Calculated properties

Calculations on Cd substituting for Ag (CdAg) in AgCo2Sc5 (space group Fmmm) (1-in-4 replacement) with vdW-DF3-opt1 yield a density of electronic states g(E) within roughly 0.4 eV on either side of the Fermi level of 1.012 states/eV per atom.
With DFT-LDA, we obtain for NbSn4S8Se2 (space group P-3m1) a density of electronic states g(E) within roughly 0.4 eV on either side of the Fermi level of 0.191 states/eV per atom.
With r2SCAN meta-GGA, we obtain for WSi7GeC7 (space group Cm) (dopant pair: middle) a density of electronic states g(E) within roughly 0.4 eV on either side of the Fermi level of 0.201 states/eV per atom.
With LDA (VWN), we obtain for substitutional Sb (SbNb) in body-centered cubic niobium (1-in-54 replacement) a density of electronic states g(E) within roughly 0.4 eV on either side of the Fermi level of 1.328 states/eV per atom.
Calculations on TaNbMo5P7 (space group P3m1) with HSE06 hybrid DFT yield a density of electronic states g(E) within roughly 0.4 eV on either side of the Fermi level of 0.354 states/eV per atom.
With GGA-PBEsol, we obtain for Pb substituting for Al (13-fold site) in Mn2FeAl3 (space group P4/mmm) (1 in 12) a density of electronic states g(E) within roughly 0.4 eV on either side of the Fermi level of 0.859 states/eV per atom, a spin polarisation in the vicinity of the Fermi level of -39.39 %, a net μ_spin per cell of 16.32 Bohr magnetons and a max. atomic spin moment ms of 2.024 Bohr magnetons.
With r2SCAN+SOC, we obtain for neutral Zr on the Ga site (ZrGa) in SnGaZr4N2 (space group P-6m2) (supercell of 32 atoms) a density of electronic states g(E) within roughly 0.4 eV on either side of the Fermi level of 0.445 states/eV per atom.
With WC, we obtain for Pt substituting for Al (PtAl) in CsCl-type nickel monoaluminide (1-in-16 replacement) a density of electronic states g(E) within roughly 0.4 eV on either side of the Fermi level of 0.444 states/eV per atom.